Calculated properties

harmonic transition-state theory on RPBE//rev-vdW-DF2 predicts that the surface reaction H2(ad) → 2 H(ad) on Ir(211) with coadsorbed acetylacetonate (acac) at 2.2 nm⁻² (1.82 nm² cell, acac: acetylacetonate) (remark: it may split as it lands; the saddle is mainly another motion than the bond's breaking) has a log10 of the forward rate constant in s⁻¹ (200 °C) of 7.9, a log10 of the forward rate constant in s⁻¹ (300 °C) of 8.5 and a log10 of the forward rate constant in s⁻¹ (400 °C) of 9.0.
harmonic transition-state theory on r2SCAN+rVV10//rev-vdW-DF2 gives RuH2(PF3)4* dissociation to RuH(PF3)4* + H* on O/Ru(0001) with 7.5 O atoms/nm² (1.59 nm² cell) (remark: the same calculation in rev-vdW-DF2 missed its lab check on clean surfaces' barriers; an adsorbed state may be short-lived; it may split as it lands; may be too fast, as any rise to the separated fragments isn't counted) a log10 of the forward rate constant in s⁻¹ (200 °C) of 6.7, a log10 of the forward rate constant in s⁻¹ (300 °C) of 7.8 and a log10 of the forward rate constant in s⁻¹ (400 °C) of 8.6.